compound	case	functional	remark	C 1s core-level binding energy (CLBE, from the surface's pre-adsorption vacuum level, aligned to one measured peak) [eV]
SiO₂(101) (α-cristobalite, single SiOH: 4.9 nm⁻²)	C atom (in C9H24HfN3; bonded to 2 H, N and C; one of 3 alike) of the adsorbed product of the step O-H* + Hf(NEtMe)4 → O-Hf(NEtMe)3* + HNEtMe, surface coverage 0.61 nm⁻²	r²SCAN ΔSCF on r²SCAN+rVV10 geometries	its lab check passed, but had no case like this; the product may have lower forms	290.81